Computed values

diffusion of the Ni self-interstitial along the coincidence interface of Si-terminated NiSi2(111) with N-terminated TiN(111), matched at 7:12 surface cells, rotated by 10.9°, TiN strained by -2.8% and -2.8%
functional: RPBE
remark: the same calculation in r2SCAN missed its lab check; an idealized interface
point-defect segregation energy from bulk NiSi2 (negative if exothermic): -1.27 eV